Computed values

[DFT (PBEsol)] C54 titanium digermanide, (001) slab, slab thickness = 10.9 Å: ⟨dNN⟩ = 2.612 Å, film thickness (nucleus to nucleus) = 8.961 Å, shortest nearest-neighbor distance = 2.564 Å
[DFT (PBE)] Al4P2S3 (space group No. 187): formation energy from the elements = -0.5 eV per atom
[DFT (PBE)] B27 iron monoboride, (001) slab, slab thickness = 4.0 Å: electronic DOS in a window of about ±0.2 eV centered on the Fermi energy = 0.371 states/eV per atom, spin polarization P close to the Fermi level = -42.01 %, maximum site-projected spin moment = 2.345 μ_B
[revPBE] ScGaAlN3 (space group No. 44), neutral N vacancy defect (VN) (site 2 of 3), 30-atom supercell, referenced to the pure elements (remark: doubtful: it includes the strain energy of another functional's geometry): formation energy = 3.4 eV
[PBE+D3(BJ)] Sb2Se3 (antimony triselenide) (space group No. 62), free-standing 2D crystal, layer count 1: cleavage energy Ecl = 0.6 J/m^2
[DFT (r2SCAN)] Cu3Sn (space group Pmmn), (100) surface, 8.7 Å film: work function φ = 4.7 eV
[DFT (PBEsol)] GaN (gallium(III) nitride), (10-10) slab, slab thickness = 11.0 Å: ⟨dNN⟩ = 1.890 Å, film thickness (nucleus to nucleus) = 9.147 Å, shortest nearest-neighbor distance = 1.810 Å
[DFT (PBE)] HfTiW4 (space group F-43m), neutral Ti vacancy, 24-atom cell: mean outward relaxation of the nearest neighbours around the defect = 0.006 Å, max. displacement of host atoms = 0.009 Å
[rVV10] graphite (carbon) (space group No. 194), neutral H at an interstitial site (H(i)), 48-atom supercell, referenced to the pure elements: formation energy = 1.5 eV
[hybrid DFT (HSE06)] EuGe2-type strontium digermanide, (11-20) slab, slab thickness = 6.2 Å: calculated band gap Eg = 0.0 eV
[PET-OMat-S+D3(BJ) (machine-learned potential)] zinc-blende InP (space group F-43m), neutral P-on-In antisite, 32-atom cell, In-rich: formation energy = 2.4 eV
[HSE06@PBE] BiSbSeTe2 (space group C2/m), sheet, 2 layers: calculated minimum direct energy gap = 0.755 eV
[MACE-MPA-0 (machine-learned potential)] SrCaCl4 (space group No. 166): single-crystal elastic constant C44 = 21.14 GPa
[rigid-ion Morse (force field)] ZnNi3TiSiO8 (space group No. 160): polycrystalline shear modulus in the Voigt-Reuss-Hill approximation = 87.05 GPa, polycrystalline Young's modulus (Hill) = 224.6 GPa, ω_max(Γ) of the simulation cell = 880.8 1/cm, alloy formation enthalpy from the F-43m parent compounds Ni4TiSiO8 and Zn4TiSiO8 = 0.026 meV per atom, isotropic Poisson ratio (VRH) = 0.290, longitudinal sound velocity vl (polycrystalline) = 7.478 km s⁻¹
[DFT (r2SCAN)] Sn2GeSi5 (space group Pm), neutral Cu interstitial, 32-atom cell: calculated energy separation between the highest filled and lowest empty states = 0.000 eV
[DFT (PBEsol)] Li3Ag (space group Fm-3m), neutral Li-on-Ag antisite, 32-atom cell: electronic DOS in a window of about ±0.4 eV centered on the Fermi energy = 0.380 states/eV per atom